DFT results

According to GGA-PBEsol, MoFePtNi (space group I-4m2) (remark: without LO-TO splitting) has a highest Γ-point phonon frequency of 255 cm^-1.

According to HSE06, AgO (space group P42/mmc) has a bulk modulus of 117 GPa.

According to HSE06, neutral interstitial H in ordered Ta0.5Nb0.5C (space group P-1) (32 atoms per supercell) has a density of states within about 0.4 eV of the Fermi energy of 0.260 states/eV per atom.

According to PBEsol+D3, ordered Mg0.5Zn0.5S (space group P3m1) has a calculated band-gap energy of 2.31 eV.

According to HSE06, a 2D form of CoPtSe4 has a work function Φ of 6.07 eV.

According to GGA-PBEsol, a substitutional Fe impurity at the Ru site (site 2 of 2) in Mg3RuO6 (space group R-3) (substituted fraction x = 1/4) has a density of states within about 0.4 eV of the Fermi energy of 0.330 states/eV per atom, a spin polarization near E_F of 53.64 %, a net spin magnetization integrated over the cell of 8 Bohr magnetons and a highest spin moment of any atom of 2.350 Bohr magnetons.

According to r2SCAN-L, neutral antisite Y on the Ga sublattice (site 1 of 3) in MgY4Ga3 (space group P4/mmm) (32-atom host supercell, chemical potentials taken from the elemental phases) (remark: doubtful: it includes the strain energy of another functional's geometry) has a formation energy E_f of 2.34 eV.

At the r2SCAN-L level, a substitutional Cd impurity at the Hf site in HfCoSi (space group Pnma) (substituted fraction x = 1/8) shows a density of states within about 0.4 eV of the Fermi energy of 0.678 states/eV per atom.

According to TPSS, Au4In5Sn3 (space group Fmm2) has a density of states within about 0.4 eV of the Fermi energy of 0.359 states/eV per atom.

According to PET-OMat-S+D3(BJ) (machine-learned potential), In5Ga3Se5S3 (space group P3m1) has a Voigt–Reuss–Hill shear modulus of 15.60 GPa, a Hill-averaged Young's modulus of 39.69 GPa, an elastic stiffness c11 of 72.91 GPa, an elastic stiffness c12 of 22.22 GPa, an elastic stiffness c13 of 10.93 GPa and an elastic stiffness c33 of 41.38 GPa.

According to HSE06, a Ge11C(100) slab (space group C2) (4.1 Å thick film) has a calculated band-gap energy of 0.00 eV.

According to PET-OMat-S (machine-learned potential), La2CoPdC (space group P4/mmm) has an average volume per atom of 20.5 Å3/atom.

At the GGA-PBEsol level, La2PdSb2 (space group P63mc) shows a length of lattice vector a of 4.598 Å and a c-axis length of 15.36 Å.

At the GGA-PBEsol level, a substitutional Pb impurity at the Mo site in MoNi7 (space group Fm-3m) (substituted fraction x = 1/4) shows a density of states within about 0.4 eV of the Fermi energy of 1.332 states/eV per atom, a spin polarization near E_F of -23.14 % and a highest spin moment of any atom of 0.747 Bohr magnetons.

According to GGA-PBEsol, K2Pd3Te4 (space group Fmmm) has a frequency of the lowest Γ-point optical mode (negative values denote imaginary frequencies) of 46.60 cm^-1.

According to GGA-PBEsol, a substitutional Ru impurity at the W site in δ-WC (substituted fraction x = 1/18) has a substitutional energy of 1.24 eV.